crystal & symmetry & method & remark & mixing energy relative to SrNbO$_{3}$ and CaNbO$_{3}$ in the Pm-3m structure [meV per atom] \\
\hline
Nb$_{3}$Ca$_{2}$SrO$_{9}$ & P-3m1 & optPBE-vdW & doubtful: the cell and its end members may not have kept one structure & 0.503 \\